Calculated properties

According to PET-OMat-S (machine-learned potential), ScRe2SiC (space group Cmcm, #63) has a lowest optical-branch frequency at the BZ center (negative for an imaginary mode) of 74.47 cm^-1. According to DFT-PBEsol, In2CS (space group R3m, #160) (+1% (0001) biaxial strain) has a computed band gap Eg of 0.00 eV. According to DFT-PBEsol, K8Te3Se (space group Pm-3m, #221) (remark: doubtful) has a directionally averaged hole effective mass (harmonic mean) of 2.405 m_0. According to LAK, Sr2NbTiO6 (space group P4/mmm, #123) (2 GPa) has a DOS near EF (about ±0.2 eV) of 0.195 states/eV per atom. At the DFT-r2SCAN level, WO3 (space group Cmcm) (-1% uniaxial strain along [100]) shows a strain energy of 0.800 meV/atom and an applied uniaxial stress (σ > 0 for tension) of -1.659 GPa. At the PET-OMAD-S (machine-learned potential) level, SnGe10Si (space group Pm, #6) shows an E_f of 0.03 eV per atom. At the DFT-PBE level, CoNiGeSi (space group Pmn21, #31) (-3.6% (001) biaxial strain) shows a lattice parameter along the a axis of 3.131 angstrom, a b of 5.131 angstrom, a lattice parameter c of 6.103 angstrom, a density of 7.396 g cm⁻³, an average nearest-neighbor distance of 2.282 angstrom and a min. Co–1NN distance of 2.304 angstrom. According to DFT (LDA), SnSi5C6 (space group C2, #5) (10 GPa) has an electron band mass of 0.29 m_0. At the DFT-PBEsol level, matlockite-type BaFI (+0.8% [100] uniaxial strain) shows a strain energy of 0.173 meV/atom and an applied uniaxial stress (σ > 0 for tension) of 0.312 GPa. At the DFT-PBEsol level, ScYGa2N4 (space group Pm) (remark: doubtful) shows a directionally averaged hole effective mass (harmonic mean) of 1.831 m_0. According to DFT-PBE, Cr2PAs (space group P-6m2, #187) (3 GPa) has a volume per atom of 14.5 Å³ per atom. According to SevenNet-0 (machine-learned potential), Mg2HfSiO6 (space group R3) has a compression modulus of 155 GPa. According to DFT-PBEsol, W3GeSi5 (space group Cm) (+2.4% biaxial strain in the (001) plane) has a DOS near EF (about ±0.2 eV) of 0.156 states/eV per atom, a strain energy of 23.82 meV/atom and an average in-plane normal stress (+ tensile, − compressive) of 11.17 GPa. At the DFT-r2SCAN level, Ba2SnTiO6 (space group Pmm2, #25) shows an E_f of -2.94 eV per atom. At the DFT-HSE06 level, Mn3SnN (space group Pm-3m) (on the lattice of Mn3GaN) shows a computed band gap Eg of 0.00 eV. According to PET-OMat-S (machine-learned potential), ZrW2Mo (space group P2/m, #10) (strained +1.5% in shear between [001] and [010]) has a strain energy of 0.766 meV/atom and a shear stress component of 0.977 GPa. According to DFT-PBEsol, Zn3InGaO6 (space group R3m, #160) (+2.4% (0001) biaxial strain) has an εzz (z normal to the (0001) plane) of -2.168 %. At the DFT-PBE level, AlAg (space group C2/m) (+1% biaxial strain in the (100) plane, other dimensions held) shows a DOS near EF (about ±0.2 eV) of 0.376 states/eV per atom, an avg. Fermi velocity vF of 9.399 10⁵ m/s, a strain energy of 1.995 meV/atom and an average in-plane normal stress (+ tensile, − compressive) of 1.810 GPa. According to HSE03, Al2GeSiO7 (space group Cm, #8) has a computed band gap Eg of 5.34 eV. At the DFT-PBEsol level, KInClBr (space group P4mm) (-1% biaxial strain in the (100) plane) shows a computed band gap Eg of 2.34 eV. At the MACE-MPA-0 (machine-learned potential) level, Ru2Si5 (space group P4/mmm, #123) shows a lowest optical-branch frequency at the BZ center (negative for an imaginary mode) of -25.63 cm^-1. At the DFT (LDA) level, Cr2SeTe (space group P4mm, #99) (ε = +2.4% along [100], all other strain components zero) shows a magnetic moment of 0.15 μB per atom. At the PET-OMAD-S (machine-learned potential) level, InNaO (space group P4/mmm, #123) (+2% (001) biaxial strain) shows a strain energy of 3.750 meV/atom and an average in-plane normal stress (+ tensile, − compressive) of 1.704 GPa. At the AM05 level, BaCaBi2Sb2 (space group Cm) (remark: doubtful: it includes the strain energy of another functional's geometry) shows an E_f of -0.51 eV per atom. According to GW (G₀W₀@PBE), rock-salt barium telluride (+2.4% [001] uniaxial strain) has a computed lowest direct bandgap of 3.050 eV. According to DFT-r2SCAN, LiAc4HgGe2 (space group R-3m, #166) (+3% [0001] uniaxial strain) has a lattice parameter along the a axis of 5.538 angstrom, a lattice parameter c of 28.37 angstrom, a density of 8.336 g cm⁻³, an average nearest-neighbor distance of 3.359 angstrom, a min. Ac–1NN distance of 3.319 angstrom and a distance from actinium to the furthest atom in its first coordination sphere of 3.961 angstrom. At the DFT (LDA) level, AgC12 (space group P6/mmm, #191) shows a DOS near EF (about ±0.4 eV) of 0.093 states/eV per atom. According to PBE0, NbVS5 (space group Pmn21, #31) has a computed band gap Eg of 2.25 eV. At the r2SCAN+rVV10 level, Sb4As3I3 (space group C2/m) (+2% biaxial strain in the (001) plane) shows a DOS near EF (about ±0.2 eV) of 0.405 states/eV per atom. According to DFT-r2SCAN, TaNb2WRu2 (space group P4mm, #99) (under biaxial strain of +1.5% in the (110) plane, other dimensions fixed) has an average nearest-neighbor distance of 2.751 angstrom, a min. Ru–1NN distance of 2.731 angstrom and a distance from ruthenium to the furthest atom in its first coordination sphere of 3.282 angstrom. At the DFT-r2SCAN level, CoVO2F4 (space group P31, #144) shows a largest local spin magnetic moment μ_spin of 2.930 Bohr magnetons. At the vdW-DF-C09 level, NiPt (space group P-6m2, #187) (+2.4% [0001] uniaxial strain) shows a computed band gap Eg of 0.00 eV. When unstrained Pt0.5Ni0.5 (alloy, disordered fcc, Fm-3m) is measured, the band gap is 0 eV (a metal, no gap).